{"compound": "InGaSe2", "space_group": "P-3m1", "system": "sheet, 3 layers", "method": "HSE06@PBE", "remark": "doubtful", "ionization potential (IP) [eV]": 5.9}
{"compound": "SnSi3 (010) surface", "space_group": "Fmm2", "system": "19.3 Å film, hydrogen-capped", "method": "HSE06@PBE", "ionization potential (IP) [eV]": 4.6}
{"compound": "KLaHf2O6 (100) surface", "space_group": "I-42m", "system": "5.7 Å film", "method": "DFT-PBE", "ionization potential (IP) [eV]": 5.0}
{"compound": "Sn2S3Se", "space_group": "Cm", "system": "sheet, 2 layers", "method": "PBEsol+D3(BJ)", "remark": "doubtful", "ionization potential (IP) [eV]": 6.5}
{"compound": "sodium carbide (110) surface", "space_group": "I41/acd", "system": "7.1 Å film", "method": "AM05", "ionization potential (IP) [eV]": 4.6}
{"compound": "Al2AsSb", "space_group": "R3m", "system": "(11-20) surface, 10.4 Å film", "method": "DFT (LDA)", "ionization potential (IP) [eV]": 5.2}
{"compound": "LiGaGe", "space_group": "P63mc", "system": "(11-20) surface, 4.2 Å film", "method": "DFT-PBEsol", "ionization potential (IP) [eV]": 3.7}
{"compound": "BiSbSeTe2", "space_group": "Cm", "system": "(010) surface, 8.5 Å film", "method": "TPSS", "ionization potential (IP) [eV]": 4.7}
{"compound": "LuGaO3 (001) surface", "space_group": "C2/m", "system": "17.9 Å film", "method": "DFT (r2SCAN)", "ionization potential (IP) [eV]": 6.6}
{"compound": "ilmenite NaSbO3", "space_group": "R-3", "system": "(11-20) surface, 10.7 Å film", "method": "DFT-PBEsol", "ionization potential (IP) [eV]": 7.0}
{"compound": "monoclinic GaTe", "space_group": "C2/m", "system": "sheet, 2 layers", "method": "PBE+D3(BJ)", "ionization potential (IP) [eV]": 4.9, "expt.": "GaTe (C2/m): ionisation energy 4.95 eV"}
{"compound": "β-gallium(III) oxide (100) surface", "system": "17.9 Å film", "method": "HSE06@PBE", "ionization potential (IP) [eV]": 8.4}
{"compound": "Li2PdH4", "space_group": "I4/mmm", "system": "(101) surface, 14.7 Å film", "method": "SCAN", "ionization potential (IP) [eV]": 5.7}
{"compound": "zinc blende ZnSe (110) surface", "space_group": "F-43m", "system": "18.3 Å film", "method": "DFT-PBE", "ionization potential (IP) [eV]": 5.7, "expt.": "ionisation energy 6.82 eV ((110) face, photothreshold)"}
{"compound": "KSbS2", "space_group": "C2/c", "system": "(001) surface, 14.8 Å film", "method": "DFT-PBE", "ionization potential (IP) [eV]": 4.8}
{"compound": "In4AlAs2Sb3 (11-20) surface", "space_group": "R3m", "system": "9.0 Å film", "method": "DFT (r2SCAN)", "ionization potential (IP) [eV]": 5.0}